Calculated properties

formula & space group & method & result \\
\hline
ZrK$_{2}$Si$_{2}$O$_{7}$ & P2$_{1}$/c, no. 14 & r2SCAN & electron DOS effective mass 1.8 m₀; N$_{C}$ (300 K) 6.3e+19 per cm³; energy separation between the two lowest conduction bands 0.00 eV; hole effective mass m$_{h}$* 2.3 m₀; hole density-of-states effective mass 2.8 m₀; effective DOS N$_{v}$ (T = 300 K) 1.2e+20 per cm³ \\
barium copper chromium sulfide (BaCuCrS$_{3}$) & Cmcm, no. 63 & r2SCAN & electron DOS effective mass 1.7 m₀; N$_{C}$ (300 K) 5.4e+19 per cm³; CB1–CB2 separation within the CBM spin channel 0.36 eV; ΔE from CBM to opposite-spin CBM 0.81 eV; hole effective mass m$_{h}$* 0.97 m₀; hole density-of-states effective mass 1.0 m₀ \\
C$_{12}$H$_{16}$Cl$_{4}$N$_{2}$Pd & C2/m, no. 12 & r2SCAN+rVV10 & electron DOS effective mass 10 m₀; N$_{C}$ (300 K) 8e+20 per cm³; energy separation between the two lowest conduction bands 0.48 eV; hole effective mass m$_{h}$* 33 m₀; hole density-of-states effective mass 23 m₀; effective DOS N$_{v}$ (T = 300 K) 2.9e+21 per cm³ \\
C$_{16}$H$_{14}$INO & P2$_{1}$, no. 4 & r2SCAN+rVV10 & electron DOS effective mass 4.0 m₀; N$_{C}$ (300 K) 2e+20 per cm³; energy separation between the two lowest conduction bands 0.00 eV; hole effective mass m$_{h}$* 16 m₀; hole density-of-states effective mass 13 m₀; effective DOS N$_{v}$ (T = 300 K) 1.2e+21 per cm³ \\
potassium bismuth sulfide (K$_{3}$BiS$_{3}$) & P2$_{1}$3, no. 198 & r2SCAN+rVV10 & electron DOS effective mass 7.9 m₀; N$_{C}$ (300 K) 5.6e+20 per cm³; energy separation between the two lowest conduction bands 0.00 eV; hole effective mass m$_{h}$* 9.3 m₀; hole density-of-states effective mass 17 m₀; effective DOS N$_{v}$ (T = 300 K) 1.8e+21 per cm³ \\
CsFe$_{3}$Se$_{2}$O$_{6}$F$_{6}$ & P$\bar{3}$m1, no. 164 & r2SCAN+U & electron DOS effective mass 20 m₀; N$_{C}$ (300 K) 2.3e+21 per cm³; CB1–CB2 separation within the CBM spin channel 0.00 eV; ΔE from CBM to opposite-spin CBM 0.17 eV; hole effective mass m$_{h}$* 1.7 m₀; hole density-of-states effective mass 2.3 m₀ \\
NaCeTi2O6 & Pmn21 & r2SCAN+U & electron DOS effective mass 1.4 m₀; N$_{C}$ (300 K) 3.9e+19 per cm³; CB1–CB2 separation within the CBM spin channel 0.02 eV; hole density-of-states effective mass 34 m₀; effective DOS N$_{v}$ (T = 300 K) 5e+21 per cm³; splitting between the top valence band and the next same-spin band 2.04 eV \\
AgScHfS4 & Imma & r2SCAN & electron DOS effective mass 0.41 m₀; N$_{C}$ (300 K) 6.6e+18 per cm³; energy separation between the two lowest conduction bands 0.10 eV; hole effective mass m$_{h}$* 0.59 m₀; hole density-of-states effective mass 0.75 m₀; effective DOS N$_{v}$ (T = 300 K) 1.6e+19 per cm³ \\
SrNb(BO3)2 & P-1 & r2SCAN & electron DOS effective mass 3.6 m₀; N$_{C}$ (300 K) 1.7e+20 per cm³; CB1–CB2 separation within the CBM spin channel 0.05 eV; ΔE from CBM to opposite-spin CBM 0.48 eV; hole effective mass m$_{h}$* 6.5 m₀; hole density-of-states effective mass 6.2 m₀ \\
sodium lead uranium chloride (Na$_{2}$PbUCl$_{8}$) & P2/m, no. 10 & r2SCAN+U & electron DOS effective mass 17 m₀; N$_{C}$ (300 K) 1.7e+21 per cm³; CB1–CB2 separation within the CBM spin channel 0.47 eV; ΔE from CBM to opposite-spin CBM 1.06 eV; hole effective mass m$_{h}$* 0.94 m₀; hole density-of-states effective mass 2.6 m₀ \\
rubidium yttrium vanadium bromide (RbYVBr$_{6}$) & P$\bar{3}$1c, no. 163 & r2SCAN+U+rVV10 & electron DOS effective mass 9.7 m₀; N$_{C}$ (300 K) 7.6e+20 per cm³; CB1–CB2 separation within the CBM spin channel 0.00 eV; ΔE from CBM to opposite-spin CBM 0.08 eV; hole effective mass m$_{h}$* 48 m₀; hole density-of-states effective mass 17 m₀ \\
yttrium manganese palladium oxide (Y$_{2}$MnPdO$_{6}$) & P2$_{1}$/c, no. 14 & r2SCAN+U & electron DOS effective mass 1.5 m₀; N$_{C}$ (300 K) 4.5e+19 per cm³; CB1–CB2 separation within the CBM spin channel 0.00 eV; ΔE from CBM to opposite-spin CBM 0.29 eV; hole effective mass m$_{h}$* 0.95 m₀; hole density-of-states effective mass 1.2 m₀ \\
CrPtSbO$_{6}$ & P4$_{2}$nm, no. 102 & r2SCAN+U & electron DOS effective mass 2.8 m₀; N$_{C}$ (300 K) 1.2e+20 per cm³; CB1–CB2 separation within the CBM spin channel 0.00 eV; hole effective mass m$_{h}$* 7.5 m₀; hole density-of-states effective mass 13 m₀; effective DOS N$_{v}$ (T = 300 K) 1.2e+21 per cm³ \\
FeH$_{2}$Br$_{5}$ & P2$_{1}$/m, no. 11 & r2SCAN+U+rVV10 & electron DOS effective mass 10 m₀; N$_{C}$ (300 K) 8e+20 per cm³; CB1–CB2 separation within the CBM spin channel 0.00 eV; hole effective mass m$_{h}$* 2.8 m₀; hole density-of-states effective mass 4.2 m₀; effective DOS N$_{v}$ (T = 300 K) 2.2e+20 per cm³ \\
vanadium selenide (V$_{2}$Se$_{9}$) & C2/c, no. 15 & r2SCAN+rVV10 & electron DOS effective mass 3.1 m₀; N$_{C}$ (300 K) 1.3e+20 per cm³; CB1–CB2 separation within the CBM spin channel 0.00 eV; hole effective mass m$_{h}$* 5.8 m₀; hole density-of-states effective mass 6.8 m₀; effective DOS N$_{v}$ (T = 300 K) 4.4e+20 per cm³ \\
Cs4CaU3O12 & Im-3m & r2SCAN & electron DOS effective mass 28 m₀; N$_{C}$ (300 K) 3.8e+21 per cm³; energy separation between the two lowest conduction bands 0.00 eV; hole effective mass m$_{h}$* 2.2 m₀; hole density-of-states effective mass 3.9 m₀; effective DOS N$_{v}$ (T = 300 K) 1.9e+20 per cm³ \\
C$_{14}$H$_{12}$BrNO & P2$_{1}$, no. 4 & r2SCAN+rVV10 & electron DOS effective mass 4.7 m₀; N$_{C}$ (300 K) 2.6e+20 per cm³; energy separation between the two lowest conduction bands 0.00 eV; hole effective mass m$_{h}$* 5.1 m₀; hole density-of-states effective mass 4.4 m₀; effective DOS N$_{v}$ (T = 300 K) 2.3e+20 per cm³ \\
potassium manganese chromium selenide (KMnCrSe$_{3}$) & P2$_{1}$/m, no. 11 & r2SCAN & electron DOS effective mass 8.3 m₀; N$_{C}$ (300 K) 6e+20 per cm³; CB1–CB2 separation within the CBM spin channel 0.00 eV; hole effective mass m$_{h}$* 0.83 m₀; hole density-of-states effective mass 2.7 m₀; effective DOS N$_{v}$ (T = 300 K) 1.1e+20 per cm³ \\
francium silver aluminum iodide (Fr$_{2}$AgAlI$_{6}$) & Fm$\bar{3}$m, no. 225 & r2SCAN+rVV10 & electron DOS effective mass 0.16 m₀; N$_{C}$ (300 K) 1.5e+18 per cm³; energy separation between the two lowest conduction bands 3.95 eV; hole effective mass m$_{h}$* 1.3 m₀; hole density-of-states effective mass 4.8 m₀; effective DOS N$_{v}$ (T = 300 K) 2.7e+20 per cm³ \\
yttrium ruthenium oxide (Y$_{2}$RuO$_{6}$) & P2$_{1}$/c, no. 14 & r2SCAN & electron DOS effective mass 1.7 m₀; N$_{C}$ (300 K) 5.4e+19 per cm³; CB1–CB2 separation within the CBM spin channel 0.56 eV; hole effective mass m$_{h}$* 8.8 m₀; hole density-of-states effective mass 13 m₀; effective DOS N$_{v}$ (T = 300 K) 1.1e+21 per cm³ \\
Tl$_{2}$CsSF & P2$_{1}$/m, no. 11 & r2SCAN+rVV10 & electron DOS effective mass 1.0 m₀; N$_{C}$ (300 K) 2.7e+19 per cm³; energy separation between the two lowest conduction bands 0.00 eV; hole effective mass m$_{h}$* 0.74 m₀; hole density-of-states effective mass 1.1 m₀; effective DOS N$_{v}$ (T = 300 K) 2.9e+19 per cm³ \\
C12H14ClN5O2S & P-1 & r2SCAN+rVV10 & electron DOS effective mass 3.2 m₀; N$_{C}$ (300 K) 1.5e+20 per cm³; energy separation between the two lowest conduction bands 0.02 eV; hole effective mass m$_{h}$* 9.4 m₀; hole density-of-states effective mass 9.2 m₀; effective DOS N$_{v}$ (T = 300 K) 7e+20 per cm³ \\
strontium bismuth nitride (Sr$_{5}$Bi$_{3}$N) & I4/mcm, no. 140 & r2SCAN+rVV10 & electron DOS effective mass 3.4 m₀; N$_{C}$ (300 K) 1.5e+20 per cm³; energy separation between the two lowest conduction bands 0.00 eV; hole effective mass m$_{h}$* 2.9 m₀; hole density-of-states effective mass 4.3 m₀; effective DOS N$_{v}$ (T = 300 K) 2.3e+20 per cm³ \\
C$_{9}$H$_{13}$ClN$_{2}$O$_{5}$ & P$\bar{1}$, no. 2 & r2SCAN+rVV10 & electron DOS effective mass 8.7 m₀; N$_{C}$ (300 K) 6.4e+20 per cm³; energy separation between the two lowest conduction bands 0.09 eV; hole effective mass m$_{h}$* 32 m₀; hole density-of-states effective mass 12 m₀; effective DOS N$_{v}$ (T = 300 K) 1.1e+21 per cm³ \\
magnesium niobium oxide (Mg$_{3}$Nb$_{2}$O$_{8}$) & C2/m, no. 12 & r2SCAN & electron DOS effective mass 4.4 m₀; N$_{C}$ (300 K) 2.3e+20 per cm³; energy separation between the two lowest conduction bands 0.12 eV; hole effective mass m$_{h}$* 3.3 m₀; hole density-of-states effective mass 7.7 m₀; effective DOS N$_{v}$ (T = 300 K) 5.3e+20 per cm³ \\
AgNO2 & C2 & r2SCAN+rVV10 & electron DOS effective mass 5.9 m₀; N$_{C}$ (300 K) 3.6e+20 per cm³; energy separation between the two lowest conduction bands 3.58 eV; hole effective mass m$_{h}$* 1.5 m₀; hole density-of-states effective mass 1.6 m₀; effective DOS N$_{v}$ (T = 300 K) 5.1e+19 per cm³ \\
PSeBr & P2$_{1}$/c, no. 14 & r2SCAN+rVV10 & electron DOS effective mass 1.2 m₀; N$_{C}$ (300 K) 3.2e+19 per cm³; energy separation between the two lowest conduction bands 0.10 eV; hole effective mass m$_{h}$* 1.8 m₀; hole density-of-states effective mass 2.6 m₀; effective DOS N$_{v}$ (T = 300 K) 1e+20 per cm³ \\
potassium lithium silicide (K$_{3}$LiSi$_{4}$) & Pnma, no. 62 & r2SCAN & electron DOS effective mass 1.9 m₀; N$_{C}$ (300 K) 6.3e+19 per cm³; energy separation between the two lowest conduction bands 0.00 eV; hole effective mass m$_{h}$* 2.2 m₀; hole density-of-states effective mass 4.6 m₀; effective DOS N$_{v}$ (T = 300 K) 2.5e+20 per cm³ \\
KAgIrF6 & P312 & r2SCAN & electron DOS effective mass 7.3 m₀; N$_{C}$ (300 K) 5e+20 per cm³; CB1–CB2 separation within the CBM spin channel 2.68 eV; hole density-of-states effective mass 23 m₀; effective DOS N$_{v}$ (T = 300 K) 2.8e+21 per cm³; splitting between the top valence band and the next same-spin band 0.00 eV \\
francium copper scandium chloride (Fr$_{2}$CuScCl$_{6}$) & Fm$\bar{3}$m, no. 225 & r2SCAN+rVV10 & electron DOS effective mass 22 m₀; N$_{C}$ (300 K) 2.6e+21 per cm³; energy separation between the two lowest conduction bands 0.00 eV; hole effective mass m$_{h}$* 2.8 m₀; hole density-of-states effective mass 15 m₀; effective DOS N$_{v}$ (T = 300 K) 1.4e+21 per cm³ \\
GaHgSBr & P3m1, no. 156 & r2SCAN+rVV10 & electron DOS effective mass 0.24 m₀; N$_{C}$ (300 K) 2.9e+18 per cm³; energy separation between the two lowest conduction bands 2.48 eV; hole effective mass m$_{h}$* 0.62 m₀; hole density-of-states effective mass 1.0 m₀; effective DOS N$_{v}$ (T = 300 K) 2.5e+19 per cm³ \\
Sr$_{2}$P$_{7}$Cl & C2/c, no. 15 & r2SCAN+rVV10 & electron DOS effective mass 5.5 m₀; N$_{C}$ (300 K) 3.3e+20 per cm³; energy separation between the two lowest conduction bands 0.00 eV; hole effective mass m$_{h}$* 3.2 m₀; hole density-of-states effective mass 4.5 m₀; effective DOS N$_{v}$ (T = 300 K) 2.4e+20 per cm³ \\